[r2SCAN] SnPb₄Se₄Te [Cm], (010) face, 6.5 Å slab: ionization potential (IP) = 4.62 eV
[PBEsol+D3(BJ)] imiterite HgAg₂S₂, (010) face, 7.9 Å slab: ionization potential (IP) = 5.15 eV